Computed values

The initial uptake of bis(cyclopentadienyl)dimethylhafnium after the inhibitor (dimethylamino)trimethylsilane (100 Pa; a layer with a one-molecule gap in each cell wherever it stays) on bare W(110) vs. amorphous Si3N4 (4.3 nm⁻² NH2, 4.3 nm⁻² NH) (precursor pressure at the surface 10 Pa) was studied in transition-state theory on rev-vdW-DF2//r²SCAN+rVV10 (no better than guessing on published processes) (remark: this method missed its lab check on sticking probabilities; first steps on ideal surfaces, not a film's selectivity; one patch of a glass that a learned potential made; the limits are for a further step that takes 1 s or no time; the slab has a lower form; this approach missed its lab check on selectivity; uptake on W(110) may be too high), where its lower limit of log10 of the uptake rate on W(110) over that on Si3N4 (350 °C) equals 4.8 and its upper limit of log10 of the uptake rate on W(110) over that on Si3N4 (350 °C) equals 8.7.